MAX-phase GaTi2C, [0001], [11-20] shear strain component = +1.8% | GGA-PBEsol | mean NN distance: 2.262 Å | smallest first-neighbour distance of titanium: 2.089 Å | longest Ti bond length in the first coordination shell: 2.100 Å
Al2NiTa in No. 119 | MACE-MPA-0 (machine-learned potential) | C44: 55.74 GPa | VRH Poisson's ratio: 0.358
AsSbSTe2 in No. 160, at p = 1 GPa | PBE+D3(BJ) | min. optical phonon freq. at Γ (imag. as negative): 50.81 cm^-1
HoOs2Sn2 in I4/mmm | GGA-PBEsol | a-axis lattice constant: 4.400 Å | c: 10.89 Å | ρ: 12.33 g cm⁻³ | mean NN distance: 2.746 Å | smallest first-neighbour distance of tin: 2.582 Å | longest Sn bond length in the first coordination shell: 2.742 Å